SCAN+rVV10 run on Pt4S2Se3Te3, point defect Br_Te (site 1 of 3) in a sheet, substituted fraction x = 1/6 (remark: doubtful: it includes the strain energy of another functional's geometry) finished: energy of substitution = 0.17 eV
r2SCAN+SOC run on Nb3Si2 in P4/mbm, no. 127, point defect Sr_Nb (6-fold site), substituted fraction x = 1/18 finished: energy of substitution = 3.32 eV
SevenNet-0 (machine-learned potential) run on K3SeO4F in I4/mcm, no. 140, point defect H_F, substituted fraction x = 1/4 finished: energy of substitution = 4.92 eV
hybrid DFT (HSE06) run on Ca2ZnTeO6 in R3, no. 146, point defect In_Ca (site 1 of 2), substituted fraction x = 1/6 (remark: doubtful: it includes the strain energy of another functional's geometry) finished: energy of substitution = 4.98 eV
DFT (r2SCAN) run on La5InAl4 in P4/mmm, no. 123, point defect Tl_Al (site 2 of 2), substituted fraction x = 1/16 finished: energy of substitution = -0.22 eV
r2SCAN+rVV10 run on spinel Ni2GeO4, point defect Co_Ge, substituted fraction x = 1/8 (remark: doubtful: the run may have ended in a false, metastable or unconverged electronic or spin state) finished: energy of substitution = 3.27 eV
r2SCAN+rVV10 run on monoclinic Y2O3 in C2/m, Sc substituting for Y (site 1 of 3), 1 in 18 finished: energy of substitution = 0.54 eV
rVV10 run on In3Ga3S2Te4 in Cm, no. 8, point defect Se_S (site 1 of 2), substituted fraction x = 1/6 finished: energy of substitution = 0.20 eV
optB86b-vdW run on Pb7HgTe8 in Pmmm, no. 47, point defect Se_Te (site 1 of 5), substituted fraction x = 1/16 (remark: doubtful: it includes the strain energy of another functional's geometry) finished: energy of substitution = -0.29 eV
MS0 run on double perovskite Ba2MgMoO6, point defect Cl_O, substituted fraction x = 1/24 (remark: doubtful: it includes the strain energy of another functional's geometry) finished: energy of substitution = 3.39 eV
DFT (PBEsol) run on rutile SnO2 in P42/mnm, Co substituting for Sn, 1 in 8 finished: energy of substitution = 3.64 eV
DFT (r2SCAN) run on Pd2InS3 in P-3m1, no. 164, point defect Sn_In, substituted fraction x = 1/6 finished: energy of substitution = 0.49 eV
r2SCAN+rVV10 run on Ga3AlP4 in C2221, no. 20, point defect In_Al, substituted fraction x = 1/8 finished: energy of substitution = 0.91 eV
DFT (PBEsol) run on kesterite-type Cu2ZnGeTe4, point defect Sn_Te, substituted fraction x = 1/16 (remark: doubtful) finished: energy of substitution = 1.11 eV
hybrid DFT (HSE06) run on MgYGe in I4/mmm, no. 139, point defect Sn_Ge, substituted fraction x = 1/10 finished: energy of substitution = 0.36 eV
hybrid DFT (HSE06) run on Nb7Au in P4/mmm, no. 123, point defect Sc_Nb (site 3 of 3), substituted fraction x = 1/28 finished: energy of substitution = 0.18 eV
r2SCAN+D3(BJ) run on rock salt MgSe, point defect Te_Se, substituted fraction x = 1/27 finished: energy of substitution = 1.28 eV
r2SCAN+SOC run on L12 TaRh3, point defect W_Rh, substituted fraction x = 1/24 finished: energy of substitution = 1.34 eV
revTPSS run on Al2CS in P-4m2, no. 115, point defect In_Al, substituted fraction x = 1/16 (remark: doubtful: it includes the strain energy of another functional's geometry) finished: energy of substitution = 1.73 eV
DFT (r2SCAN) run on cubic BaMoO3, point defect Se_Mo, substituted fraction x = 1/8 (remark: doubtful: the cell's symmetry or starting geometry may have kept it from a lower structure) finished: energy of substitution = 6.30 eV
TM run on YHg3 in P63/mmc, no. 194, point defect Au_Hg, substituted fraction x = 1/18 (remark: doubtful: it includes the strain energy of another functional's geometry) finished: energy of substitution = -0.14 eV
PET-OMat-S (machine-learned potential) run on yavapaiite-type BaHfP2O8, point defect As_P, substituted fraction x = 1/6 finished: energy of substitution = 4.09 eV
r2SCAN+rVV10 run on Sc3InAl3N7 in Cm, no. 8, point defect Pb_Sc (site 3 of 3), substituted fraction x = 1/9 (remark: doubtful: the cells may differ in a second way, such as a distortion that only some of them made, so their differences needn't come from the stated change) finished: energy of substitution = 8.06 eV
DFT (PBEsol) run on Ti2MoGa2 in P4/mbm, no. 127, point defect Ge_Ga, substituted fraction x = 1/12 finished: energy of substitution = -0.84 eV
DFT (PBEsol) run on wurtzite GaN in P63mc, no. 186, point defect Ca_Ga, substituted fraction x = 1/18 finished: energy of substitution = 1.86 eV
PET-OMat-S (machine-learned potential) run on MnAl3 in I4/mmm, Pb substituting for Al (site 1 of 2), 1 in 27 finished: energy of substitution = 2.68 eV
DFT (LDA) run on L12 VPd3, point defect Y_Pd, substituted fraction x = 1/24 (remark: doubtful: it includes the strain energy of another functional's geometry) finished: energy of substitution = 0.51 eV
DFT (PBEsol) run on chalcopyrite ZnSnP2 in I-42d, Pd substituting for Zn, 1 in 8 (remark: doubtful) finished: energy of substitution = 0.68 eV
r2SCAN+SOC run on Sr2CaInN in P4/mmm, no. 123, point defect Zr_Sr, substituted fraction x = 1/16 (remark: doubtful: it includes the strain energy of another functional's geometry) finished: energy of substitution = -1.47 eV
MACE-MPA-0 (machine-learned potential) run on Ge2ZrTiO6 in R3m, no. 160, point defect Ga_Ge (site 2 of 2), substituted fraction x = 1/6 finished: energy of substitution = 0.49 eV
DFT (PBEsol) run on NiAs-type TiSe in P63/mmc, no. 194, point defect Re_Ti, substituted fraction x = 1/18 finished: energy of substitution = 3.59 eV
hybrid DFT (HSE06) run on Zr6CoSi2 in P31m, no. 157, point defect Zn_Co, substituted fraction x = 1/6 finished: energy of substitution = -0.46 eV